First-principles data

PBEsol + Landauer transport run on interstitial C at a Σ17 61.9° (1 -5 5)/(-7 -1 1) asymmetric GB in bcc Mo, MLIP stability rank 14/64 (rank 1 most stable), solute coverage 0.71 atoms/nm² (remark: the same calculation in r2SCAN missed its lab check on pure metals' clean boundaries) finished: additional specific resistance due to the solute = 0.040 fΩ m², RA product = 0.938 fΩ m², average probability that an electron coming from the (1 -5 5) grain is reflected = 52.7 %, average probability that an electron coming from the (-7 -1 1) grain is reflected = 55.0 %, area-normalized Landauer conductance = 0.5739 ×10¹⁵ S/m²
LAK + Landauer transport run on C-decorated (11-24)[1-100] symmetric tilt grain boundary in hcp Ru, interstitial, 1.55 solute atoms/nm² (remark: the same calculation in r2SCAN missed its lab check on pure metals' clean boundaries; may not be converged) finished: additional specific resistance due to the solute = -0.094 fΩ m², RA product = 0.655 fΩ m², average probability of electron reflection = 53.7 %, area-normalized Landauer conductance = 0.8190 ×10¹⁵ S/m²
LAK + Landauer transport run on Ta solute at the Cu Σ5(310)[001] STGB (fcc), on Cu sites, solute coverage 1.24 atoms/nm² (remark: the same calculation in r2SCAN missed its lab check on pure metals' clean boundaries; may not be converged) finished: additional specific resistance due to the solute = 0.198 fΩ m², RA product = 0.355 fΩ m², average probability of electron reflection = 28.8 %, area-normalized Landauer conductance = 0.8122 ×10¹⁵ S/m²